Ba3O9Ru2Zr in #194; DFT-r2SCAN; ⟨q_Bader⟩(Ba) 1.61 e; ⟨q_Bader⟩(Zr) 2.59 e; ⟨q_Bader⟩(Ru) 1.75 e; ⟨q_Bader⟩(O) -1.21 e